Calculated properties

TaSi4C5 (R3m) by DFT (PBEsol) => volume 11.1 Å³/atom
ilmenite-type zinc tin trioxide (R3̄, #148) by SevenNet-l3i5 (machine-learned potential) => volume 11.9 Å³/atom
Tl₈TeS₃Se₄ (P3m1, #156) by r2SCAN+D3(BJ) => volume 30.8 Å³/atom
Ga₂InPAs₂ (P3m1, #156), +3% [112̄0] uniaxial strain by DFT (LDA) => volume 23.7 Å³/atom